| Compound | Case | Theory | Si-Ge internuclear distance across the new bond in the optimized product structure [Å] | N-Ge internuclear distance across the new bond in the optimized product structure [Å] |
|---|---|---|---|---|
| bare Ge(100) surface with buckled (asymmetric) dimers ordered p(2×2) | reaction SiH3(NiPr2) → SiH3* + NiPr2* (dissociative adsorption), A = 1.28 nm² per surface cell | r2SCAN+rVV10 | 2.37 | 1.86 |